* CuAu-ordered In0.5Ga0.5P: PET-OMAD-S+D3(BJ) (machine-learned potential) wavenumber of the lowest-lying optical phonon at the Brillouin zone centre (negative if imaginary) 67.16 cm^-1
* trigonal ordered MnSe0.5Te0.5 in P3m1: PET-OMat-S (machine-learned potential) (remark: not the ground state) wavenumber of the lowest-lying optical phonon at the Brillouin zone centre (negative if imaginary) 41.60 cm^-1
* hexagonal TaLuS2 in P-6m2: DFT-PBEsol wavenumber of the lowest-lying optical phonon at the Brillouin zone centre (negative if imaginary) -42.57 cm^-1
* rhombohedral VSn3S8 in R-3m: PET-OMat-S (machine-learned potential) wavenumber of the lowest-lying optical phonon at the Brillouin zone centre (negative if imaginary) 45.00 cm^-1
* orthorhombic ordered Sn0.25Ge0.125Si0.625 in Cmm2: GFN1-xTB (tight binding) wavenumber of the lowest-lying optical phonon at the Brillouin zone centre (negative if imaginary) 50.76 cm^-1
* rhombohedral ordered Si0.5Ge0.5 in R-3m, -1% uniaxial strain parallel to [11-20]: GFN1-xTB (tight binding) wavenumber of the lowest-lying optical phonon at the Brillouin zone centre (negative if imaginary) 63.89 cm^-1
* SrCaZr2O6 in P4/mmm: MACE-MPA-0 (machine-learned potential) wavenumber of the lowest-lying optical phonon at the Brillouin zone centre (negative if imaginary) -192.8 cm^-1
* orthorhombic Sr2BiTaO6 in Amm2: SevenNet-0 (machine-learned potential) wavenumber of the lowest-lying optical phonon at the Brillouin zone centre (negative if imaginary) -77.62 cm^-1
* GaAlAsSb in R3m, on the lattice of GaAlPSb: DFT-PBE wavenumber of the lowest-lying optical phonon at the Brillouin zone centre (negative if imaginary) 50.25 cm^-1
* TiIrO4 in Cmmm: PW91 wavenumber of the lowest-lying optical phonon at the Brillouin zone centre (negative if imaginary) -89.32 cm^-1
* orthorhombic zirconium(IV) oxide in Pnma: DFT-PBEsol wavenumber of the lowest-lying optical phonon at the Brillouin zone centre (negative if imaginary) 18.39 cm^-1, relative permittivity εr (electronic contribution, averaged over directions) 3.239, static refractive index n(0) averaged over directions 1.800 [expt.: ZrO2 (phase not stated): electronic permittivity = 4.8 (refractive index squared), refractive index = 2.2 (mean index)]
* trigonal ordered In0.5Al0.5P0.5As0.5 in P3m1, in the InGaPAs lattice: DFT (LDA) wavenumber of the lowest-lying optical phonon at the Brillouin zone centre (negative if imaginary) 59.99 cm^-1
* monoclinic GeSi2O6 in C2, in the SnSi2O6 lattice: DFT-PBE wavenumber of the lowest-lying optical phonon at the Brillouin zone centre (negative if imaginary) 88.64 cm^-1, relative permittivity εr (electronic contribution, averaged over directions) 2.521
* cubic titanium(IV) carbide, +3% equibiaxial strain in (111), other strain components zero: DFT-PBE wavenumber of the lowest-lying optical phonon at the Brillouin zone centre (negative if imaginary) 432.9 cm^-1
* cooperite (platinous sulfide): MACE-MPA-0 (machine-learned potential) wavenumber of the lowest-lying optical phonon at the Brillouin zone centre (negative if imaginary) 89.86 cm^-1
* orthorhombic ordered Ge0.5Si0.5O2 in Cmmm: DFT-PBEsol wavenumber of the lowest-lying optical phonon at the Brillouin zone centre (negative if imaginary) 181.5 cm^-1, relative permittivity εr (electronic contribution, averaged over directions) 3.886, static refractive index n(0) averaged over directions 1.971